* α-quartz SiO₂(0001) with 9.7 geminal silanols per nm², gain peak (mostly the O-H stretch of hydrogen-bonded OH bonded to Hf and Si) in the infrared difference spectrum (after less before, reacting groups only, field normal to the surface, 20 cm-1 line width) of the step O-H* + HfCl4 → O-HfCl3* + HCl, 1.4 nm² cell: r2SCAN+rVV10 (remark: such values missed their lab check in r2SCAN+rVV10; the product may have lower forms) harmonic wavenumber 3271 cm-1